{"compound": "tetragonal Zr-Ir-In compound Zr₂IrIn", "space_group": "P4/mmm, no. 123", "method": "r2SCAN", "shear modulus μ [GPa]": 67.5, "tensile modulus [GPa]": 173, "Poisson ratio (ν)": 0.28, "ρ [g/cm3]": 10.2, "bulk modulus of elasticity [GPa]": 129, "A^U": 0.07}
{"compound": "rhombohedral Sr-La-Ni compound Sr₂LaNi₉", "space_group": "R3̄m, no. 166", "method": "r2SCAN", "Vzz at the Sr nucleus [×10²¹ V/m²]": -1.18, "electric field gradient asymmetry η at the strontium nucleus": 0.00, "Sr quadrupolar coupling constant CQ (absolute value) [MHz]": 8.73, "highest pure quadrupole resonance frequency of strontium [MHz]": 1.45, "Vzz at the La nucleus [×10²¹ V/m²]": 12.7, "electric field gradient asymmetry η at the lanthanum nucleus": 0.00}
{"compound": "orthorhombic Sc-Ti-Co compound Sc₂TiCo₃", "space_group": "Cmmm, no. 65", "method": "r2SCAN", "Vzz at the Sc nucleus [×10²¹ V/m²]": 0.55, "electric field gradient asymmetry η at the scandium nucleus": 0.79, "Sc quadrupolar coupling constant CQ (absolute value) [MHz]": 2.91, "highest pure quadrupole resonance frequency of scandium [MHz]": 0.581, "Vzz at the Ti nucleus [×10²¹ V/m²]": 0.99, "electric field gradient asymmetry η at the titanium nucleus": 0.43}
{"compound": "monoclinic rubidium barium protactinium selenide (Rb₂BaPaSe₄)", "space_group": "P2/m, no. 10", "method": "r2SCAN+rVV10 shifted to the HSE06 gap", "refractive index at 589 nm at 34° to the c axis": 2.09, "b-axis refractive index at 589 nm": 2.20, "refractive index at 589 nm for light polarized at 16° to a": 2.24}